Simulation summary

formula, system, functional, remark, "base-10 logarithm of the reaction probability per incident gas molecule at 300 °C, if not blocked by the layer"
reaction Ru(cymene)(chd)* → Ru(cyclo[CH2CHCHCHCHCH])(cymene)* + H* on Ru(0001) precovered with 3.8 NH per nm², "1.59 nm² cell, chd: 1,3-cyclohexadiene, cymene: p-cymene", harmonic transition-state theory on r2SCAN+rVV10//rev-vdW-DF2, "the same calculation in rev-vdW-DF2 missed its lab check on clean surfaces' barriers; any barrier to entering the layer is left out; may be too fast, as any rise to the separated fragments isn't counted", -0.1
reaction HCOOH* → HCO* + OH* on Mo(110) precovered with 1.7 PhEt per nm², "1.75 nm² cell, PhEt: ethylbenzene", harmonic transition-state theory on rev-vdW-DF2, this method missed its lab check on clean surfaces' barriers; the search may have missed a lower arrangement of the layer; any barrier to entering the layer is left out, 0.0